Mg3Pd4Sb (R-3m), As_Sb defect, 1 out of 4 by DFT (PBEsol) => near-Fermi-level density of states (DOS, window half-width ≈ 0.4 eV) 0.327 states/eV per atom